rev-vdW-DF2 gives the reaction CCHO* → CCO* + H* on Mo(321) (remark: this method missed its lab check) an activation barrier from the adsorbed reactant of 0.84 eV.
RPBE//rev-vdW-DF2 gives the reaction Ru(cyclo[CH2CHCHCHCHCH])* → Ru* + cyclo[CH2CHCHCHCHCH]* on Ru(0001) precovered with 9.8 O per nm² (lateral cell area: 1.02 nm²) (remark: the barrier may be too high, as the path starts above the reactants' lowest state; the layer rearranges into a higher form than its reference, and a lower one may exist; DFT didn't follow the whole path) an activation barrier from the adsorbed reactant of 3.67 eV.